Simulation summary

- ordered Cd0.25Zn0.75Se0.75Te0.25 (space group P3m1), +1.5% strain applied along the [11-20] axis: Stillinger-Weber (force field) softest optical mode frequency at q = 0 (negative if unstable) 44.14 1/cm
- In3Na3SeS5 (space group P31m): DFT (PBEsol) softest optical mode frequency at q = 0 (negative if unstable) 80.04 1/cm
- ordered Ga0.2Al0.8Sb0.2As0.8 (space group Imm2), at 6 GPa: r2SCAN+D4 softest optical mode frequency at q = 0 (negative if unstable) 55.58 1/cm
- ordered Mg0.25Hg0.25Zn0.25Cd0.25Te (space group Cm), (010)-plane biaxial strain: -2%: DFT (r2SCAN) softest optical mode frequency at q = 0 (negative if unstable) 22.94 1/cm
- ordered Cd0.8Hg0.2Te (space group R3m): DFT (r2SCAN) softest optical mode frequency at q = 0 (negative if unstable) 18.02 1/cm
- NaAl2BiO6 (space group R3), on the lattice of NaTi2BiO6: r2SCAN+D3(BJ)-ATM softest optical mode frequency at q = 0 (negative if unstable) 141.3 1/cm
- Cu6WTi2 (space group P6/mmm): DFT (PBEsol) softest optical mode frequency at q = 0 (negative if unstable) 95.29 1/cm, e-ph resistivity at room temperature (I ∥ ab) 34.62 μΩ cm, ρph(300 K) along c 8.236 μΩ cm, λ 0.219, average distance an electron travels between collisions at room temperature 8.982 nm
- Sn4SSeTe2 (space group Pmm2): DFT (PBEsol) softest optical mode frequency at q = 0 (negative if unstable) -89.72 1/cm